DFT results

compound; case; method; remark; result
Ti in the symmetric tilt Σ3(112)/[11̄0] GB of fcc Al; one solute atom per 0.78 nm²; r2SCAN; "only its sign was checked against measurements; may depend on the cell's size"; "free-surface minus interface segregation energy per solute atom (Rice-Wang, negative = embrittling), with the most stable site on either fracture surface 0.39 eV; change in work of separation per unit area (solute at its most stable site on either fracture surface) 0.08 J m⁻²"
Ni segregant at the Σ3 (112)[11̄0] STGB in bcc Mo; one solute atom per 0.73 nm²; PBEsol; only its sign in r2SCAN was checked against measurements; free-surface minus interface segregation energy per solute atom (Rice-Wang, negative = embrittling), with the most stable site on either fracture surface -0.61 eV
Co at the Rh(111)/TaN(0001) coincidence interface with Ta-terminated WC-type TaN; one solute atom per 1.00 nm², matched at 16:13 surface cells, rotated by 13.9°, TaN strained by 1.5% and 1.5%; RPBE; "the same calculation in r2SCAN missed its lab check; an idealized interface, with no sites tried inside the TaN; the conductor would break within itself first"; change in ideal work of separation per segregant atom, Rice-Wang thermodynamic model, segregant on the Rh fracture surface (negative if embrittling) -0.15 eV
As_Si at the (114)[11̄0] symmetric tilt grain boundary in C11b MoSi₂; one solute atom per 0.81 nm²; PBEsol; "not checked against measurements; the fracture surfaces are metastable"; free-surface minus interface segregation energy per solute atom (Rice-Wang, negative = embrittling), with the most stable site on either fracture surface -1.09 eV